Computed values

We ran r2SCAN+rVV10 on a Si atom (bonded to 4 H, and to N of the surface) of intact adsorbed SiH4 on bare TiN (100) substrate (coverage 0.86 per nm²) and found that its min. Si-H bond distance is 1.51 angstrom, its largest bond length d(Si–H) is 1.66 angstrom, its adsorbate–surface Si–N bond length is 1.75 angstrom and its height above the topmost non-hydrogen atom of the adsorbate-free surface is 1.7 angstrom.
When SiPh(OMe)3 adsorbed on W(110), with half a layer of O in threefold hollows (2×1) (coverage 0.59 per nm², intact) is calculated with rev-vdW-DF2 (remark: not checked against measurements), the binding energy to the surface (negative if bound) is -1.28 eV.
We ran B2GP-PLYP-D3(BJ)//ωB97X-D3(BJ) on the CF3⁺ + Si(CF3)2 + 2e⁻ fragmentation channel of gas-phase Si(CF3)3 under electron impact (remark: not checked against measurements) and found that its thermochemical threshold E_th(0 K) is 11.34 eV.
When a Zn atom (neighbours O at 1.93, 1.99, 2.06, 2.11 and 2.14 Å; nearest metal Ga at 2.81 Å; 4.71 Å from the defect) at an O vacancy (charge +1; the missing O was bonded to 2 Ga and 1 Zn; nearest metals Ga at 1.6 Å, Zn at 1.9 Å, Ga at 2.5 Å, Ga at 3.0 Å and In at 3.5 Å) in amorphous 1:3:2 indium-gallium-zinc oxide is calculated with LAK on r2SCAN geometries (remark: not checked against measurements; a learned potential made the glass; it may ionize in a larger cell; the isotropic part lacks core polarization; this form is never the stable one in HSE06), the isotropic part of the ⁶⁷Zn hyperfine interaction is 23.2 MHz, the principal ⁶⁷Zn hyperfine coupling constant of smallest magnitude is 22.5 MHz, the ⁶⁷Zn hyperfine principal value (intermediate in magnitude) is 22.7 MHz and the largest-magnitude principal value of the ⁶⁷Zn hyperfine tensor is 24.5 MHz.
We ran HSE06 on the (O_N + P_Si) complex in beta-silicon nitride (in its lowest form at each charge) (remark: the pair may not be bound; not checked against measurements) and found that its P_min (q = +2, E_F at VBM), lowest principal value of the elastic dipole tensor P_ij (P > 0 for expansion) is -6.9 eV, its intermediate principal value of the elastic dipole tensor (positive = expansive) for charge state +2, Fermi level at the VBM is -4.8 eV and its highest principal component of the elastic dipole tensor, P_max (charge state +2, Fermi level at the valence band maximum, positive for expansion of the host) is -3.0 eV.
When the gas-phase reaction [MgPh2]2 → 2 MgPh2 is calculated with ωB97M(2)//PBE0-D3(BJ) (remark: not checked against measurements), the ΔH_diss at 298 K is 143.0 kJ mol⁻¹.
When a Si dangling bond (backed by three O) with added F near the interface of SiO2 on Si(001) (model 4) (3.3 Å into the amorphous SiO2 from interface 1) is calculated with HSE06 (remark: one site in one model; its depth differs with its charge; the site was built around H, so may be tight; a lower structure may be missing; not checked against measurements), the binding energy (positive if bound) relative to interstitial F 6.4 Å into the amorphous SiO2 (Fermi level at the VBM of Si) is 4.00 eV and the binding energy (positive if bound) relative to interstitial F 6.4 Å into the amorphous SiO2 (Fermi level at mid-gap of Si) is 4.00 eV.
We ran LAK on r2SCAN geometries on an O atom (bonded to 1 In and 3 Zn at 1.96 to 2.35 Å) in amorphous In-Ga-Zn oxide (In:Ga:Zn = 4:1:1) (defect-free, quenched sample 3) (remark: such values missed their lab check; a learned potential made the glass) and found that its ¹⁷O NMR quadrupolar coupling parameter C_Q is 1.64 MHz.
When vacant O site in a stack of non-crystalline SiO2 between Pt(111) contacts (1.7 Å from the electrode's outer plane at interface 2, at a site bonded to 2 Pt + 1 Si, 9.9×10¹³ per cm²) is calculated with LAK (remark: one site in one model; includes a wider rearrangement of the stack; run without spin; not checked against measurements), the defect formation energy, E_F set by the metal electrode, μ from the total energy of the O2 molecule is 2.14 eV, the O scavenging energy with the electrode interior taking up this site's O interstitially (negative = energy gain) is 2.68 eV and the O transfer energy from this site to the nearer interface (negative = favourable) is 0.99 eV.
When Cl_Se in 2H-molybdenum diselenide in P6_3/mmc is calculated with HSE06 (remark: not converged with the cell's size; this method missed its lab check), the (+/0) donor level above the valence band is 0.92 eV and the donor ionization energy (+/0) is 0.49 eV.
We ran RPBE//PBE0-D3(BJ) on the gas-phase reaction Al(N(CH3)2)2F → AlH(N(CH3)2)F + CH3NCH2 (remark: not checked against measurements) and found that its reaction enthalpy at 298 K is 121.4 kJ mol⁻¹.
We ran scalar-relativistic r2SCAN on a pair of neutral Al and Sn atoms in vacuum (lowest electronic state found, positive if the Sn end is positive) and found that its permanent dipole moment (PDM) at R = 0.6 Å is 1.83 D, its permanent dipole moment (PDM) at R = 0.7 Å is 0.99 D, its permanent dipole moment (PDM) at R = 0.8 Å is 0.42 D, its permanent dipole moment (PDM) at R = 0.9 Å is 0.12 D, its permanent dipole moment (PDM) at R = 1 Å is -0.17 D and its permanent dipole moment (PDM) at R = 1.1 Å is -0.33 D.
We ran r2SCAN on Cl occupying the oxygen site in underdense a-InGaZnO4 (ρ = 4.75 g cm⁻³) (charge +1, as a chloride ion, with Cl bonded to Ga at 2.28 Å, In at 2.55 Å, Zn at 2.72 Å) (remark: a learned potential made the glass) and found that its maximum harmonic wavenumber ν̃_max of the defect atoms, host held fixed is 276 cm^-1 and its Bader partial charge on that chlorine is -0.59 e.
When the (N_O + Va_O) complex in zinc oxide (in its lowest form at each charge) is calculated with DD-r2SCAN (remark: not checked against measurements), the relaxation volume in charge state -1 with the Fermi level at the valence band maximum is -7.4 Å3, the V_rel (q = -1, E_F = CBM) is -9.9 Å3, the slope of defect formation energy vs. (001) biaxial tensile strain, charge state -1, Fermi level at VBM is 97 meV/%, the strain sensitivity of the defect formation energy under [100] uniaxial tensile stress, signed minimum over orientations (q = -1, Fermi level at VBM) is 24 meV/% and the max. dE_f/dε over orientations (uniaxial stress ∥ [100], tensile ε > 0, q = -1, E_F = E_VBM) is 32 meV/%.
We ran scalar-relativistic MP2 on an isolated pair of neutral Sc and Zn atoms (lowest electronic state found, relative to the separate atoms) (remark: not checked against measurements) and found that its E_int at R = 0.2 Å is 11555.8 eV, its E_int at R = 0.25 Å is 7033.6 eV, its E_int at R = 0.3 Å is 4530.7 eV, its E_int at R = 0.35 Å is 3082.8 eV, its E_int at R = 0.4 Å is 2197.4 eV and its E_int at R = 0.45 Å is 1600.5 eV.
When P_B in cubic boron nitride in F-43m (charge +1, 1 unpaired electron, no free-carrier scattering, 1e20 defects/cm³) is calculated with r2SCAN + T-matrix and Boltzmann transport (remark: this method missed its lab check on dopants that give free carriers; the defect's scattering is probably a little low; leaves out scattering by the defect's spin or reorientation), the lattice thermal conductivity κ_L at 200 K is 903 W/m·K, the lattice thermal conductivity κ_L at 400 K is 350 W/m·K and the lattice thermal conductivity κ_L at 600 K is 272 W/m·K.